Q: What does transition-state theory on PBEsol with r2SCAN+rVV10's prefactor give for an isolated Cu adatom at the A-type step (square microfacet) of Au(111) (remark: the same calculation in r2SCAN+rVV10 missed its lab check on barriers; only a scale, as the barrier is under 3 kT)?
A: The single-path rate of terrace migration by hopping at 250 °C is 1.5e+11 s⁻¹ and the single-path rate of terrace migration by hopping at 400 °C is 2.7e+11 s⁻¹.